Simulation summary

Within r²SCAN, CuPt2 [Pnma] is found to have an ε′(633 nm) of -16 and an optical dielectric constant (imaginary part, 633 nm) of 19. Ba3In4Sn4 [Immm] was studied in r²SCAN, where its ε′(633 nm) equals -2.2 and its optical dielectric constant (imaginary part, 633 nm) equals 22.